Within r2SCAN+rVV10 with HSE06 band edges, cubic ZrC(100) deposited on mullite-type Bi₂Al₄O₉(100), lattice match 3 (remark: this method failed a lab check: a barrier's change between two metals on one substrate) is found to have a Schottky barrier height for electrons of 2.16 eV and a Schottky barrier height for holes of 1.70 eV.
Within r2SCAN+rVV10 with HSE06 band edges, body-centered cubic Ta(100) deposited on monoclinic HfZrO₄(001) [ferroelectric hafnia (100)] (remark: this method failed a lab check: a barrier's change between two metals on one substrate) is found to have a Schottky barrier height for electrons of 1.23 eV and a Schottky barrier height for holes of 4.49 eV.